{"formula": "Pb₂FeTaO₆ (lead iron tantalum oxide)", "sg": "P4/mmm, tetragonal", "xc": "WC", "remark": "not the ground state; doubtful: it includes the strain energy of another functional's geometry", "ΔHf [eV per atom]": -1.78}
{"formula": "BaSrZr2O6", "sg": "Pmm2", "xc": "SevenNet-l3i5+D3(BJ) (machine-learned potential)", "ΔHf [eV per atom]": -3.30}
{"formula": "SnO₂ (tin oxide)", "sg": "P6₄22, hexagonal", "xc": "PBEsol+D3", "ΔHf [eV per atom]": -1.09, "observed": "SnO2 (rutile, P42/mnm): formation enthalpy = -138.8 kcal/mol"}
{"formula": "ordered GaSe₀.₇₅S₀.₂₅", "sg": "P3m1, trigonal", "xc": "DFT-LDA", "remark": "doubtful: it includes the strain energy of another functional's geometry", "ΔHf [eV per atom]": -0.58}
{"formula": "Mg2GaAl3O8", "sg": "C2/m", "xc": "DFT-LDA", "remark": "doubtful: it includes the strain energy of another functional's geometry", "ΔHf [eV per atom]": -2.97}
{"formula": "Ni₃Cu₃Sn₂ intermetallic", "sg": "Pmm2, orthorhombic", "xc": "DFT (PBEsol)", "ΔHf [eV per atom]": -0.12}
{"formula": "baddeleyite-type TiO₂", "xc": "revPBE", "remark": "doubtful: it includes the strain energy of another functional's geometry", "ΔHf [eV per atom]": -2.76, "observed": "TiO2 (phase not stated): formation enthalpy = -944.7 kJ/mol (298 K)"}
{"formula": "Rb₂PbO₃ (rubidium lead oxide)", "sg": "Cmcm, orthorhombic", "xc": "MACE-MPA-0 (machine-learned potential)", "ΔHf [eV per atom]": -1.34}
{"formula": "AsNbO4", "sg": "Pmn21", "xc": "DFT (PBEsol)", "remark": "doubtful: it includes the strain energy of another functional's geometry", "ΔHf [eV per atom]": -1.95}
{"formula": "Zr₃GeO₈", "sg": "Cmmm, orthorhombic", "xc": "DFT (PBEsol)", "ΔHf [eV per atom]": -2.97}
{"formula": "P₂S₃", "sg": "C2/m, monoclinic", "xc": "PBE+D3(BJ)", "ΔHf [eV per atom]": -0.14, "observed": "P2S3 (phase not stated): formation enthalpy = -19.2 kcal/mol (298 K)"}
{"formula": "CoPt₂Ni intermetallic", "sg": "Cm, monoclinic", "xc": "optB88-vdW", "ΔHf [eV per atom]": -0.06}
{"formula": "ordered Si₀.₅Sn₀.₅", "sg": "Pm3̄m, cubic", "xc": "DFT (PBEsol)", "ΔHf [eV per atom]": 0.37}
{"formula": "ZrTaPtZn intermetallic", "sg": "P4mm, tetragonal", "xc": "rSCAN", "remark": "doubtful: it includes the strain energy of another functional's geometry", "ΔHf [eV per atom]": -0.36}
{"formula": "Na₂MnSnTe₄ (sodium manganese tin telluride)", "sg": "Cm, monoclinic", "xc": "DFT-LDA", "remark": "doubtful: it includes the strain energy of another functional's geometry", "ΔHf [eV per atom]": -0.34}
{"formula": "theta-Al₂Cu", "sg": "I4/mcm, tetragonal", "xc": "r2SCAN+rVV10", "remark": "doubtful: it includes the strain energy of another functional's geometry", "ΔHf [eV per atom]": -0.15, "observed": "formation enthalpy = -9.75 kcal/mol (298 K)"}
{"formula": "ordered Hf₀.₅Ti₀.₅VO₄", "sg": "Imm2, orthorhombic", "xc": "PBE+rVV10L", "remark": "doubtful: it includes the strain energy of another functional's geometry", "ΔHf [eV per atom]": -2.84}
{"formula": "CuTiS2", "sg": "P-3m1", "xc": "DFT-LDA", "remark": "doubtful: it includes the strain energy of another functional's geometry", "ΔHf [eV per atom]": -1.13}
{"formula": "PbCdSeTe", "sg": "R3m, rhombohedral", "xc": "DFT-LDA", "remark": "doubtful: it includes the strain energy of another functional's geometry", "ΔHf [eV per atom]": -0.12}
{"formula": "orthorhombic perovskite BaTiO₃", "xc": "MACE-MPA-0 (machine-learned potential)", "ΔHf [eV per atom]": -3.23, "observed": "BaTiO3 (P4mm): formation enthalpy = -1659.8 kJ/mol (298 K)"}
{"formula": "Ba₂SnTiO₆ (barium tin titanium oxide)", "sg": "P4/mmm, tetragonal", "case": "optimization started from an orthorhombic Pmmm cell", "xc": "DFT (PBEsol)", "remark": "doubtful: it includes the strain energy of another functional's geometry", "ΔHf [eV per atom]": -2.76}
{"formula": "Au3Pb", "sg": "Fm-3m", "xc": "PET-OMat-S (machine-learned potential)", "ΔHf [eV per atom]": 0.03}
{"formula": "HfMoSe₃Te", "sg": "P3m1, trigonal", "xc": "PBE+D3(BJ)", "ΔHf [eV per atom]": -0.71}
{"formula": "MnCo₂Au intermetallic", "sg": "Pmm2, orthorhombic", "xc": "DFT-LDA", "remark": "doubtful: it includes the strain energy of another functional's geometry", "ΔHf [eV per atom]": 0.28}
{"formula": "MnVAs₂Br₂", "sg": "Pm, monoclinic", "xc": "r2SCAN meta-GGA", "remark": "doubtful: it includes the strain energy of another functional's geometry", "ΔHf [eV per atom]": -0.50}
{"formula": "ordered YSc₂.₅In₀.₅N₄", "sg": "P4/mmm, tetragonal", "xc": "PET-MAD-S 1.6 (machine-learned potential)", "ΔHf [eV per atom]": -1.82}
{"formula": "IrFe2Ni", "sg": "P3m1", "xc": "r2SCAN meta-GGA", "remark": "doubtful: it includes the strain energy of another functional's geometry", "ΔHf [eV per atom]": 0.08}
{"formula": "GdNiO₃ (gadolinium nickel oxide)", "sg": "Pnma, orthorhombic", "xc": "PBE+U", "ΔHf [eV per atom]": -2.45}
{"formula": "anti-Ruddlesden-Popper Ca₄Sb₂O", "sg": "I4/mmm, tetragonal", "xc": "DFT (PBEsol)", "ΔHf [eV per atom]": -1.68}
{"formula": "Y₃TlP₄ (yttrium thallium phosphide)", "sg": "Pm3̄m, cubic", "xc": "r2SCAN meta-GGA", "ΔHf [eV per atom]": -1.26}
{"formula": "ScPb₂TaSe₆ (scandium lead tantalum selenide)", "sg": "Fm3̄m, cubic", "xc": "DFT (PBE)", "ΔHf [eV per atom]": -0.58}
{"formula": "Ti₂IrNiSi₂ (titanium iridium nickel silicide)", "sg": "P2₁/m, monoclinic", "xc": "WC", "remark": "doubtful: it includes the strain energy of another functional's geometry", "ΔHf [eV per atom]": -0.93}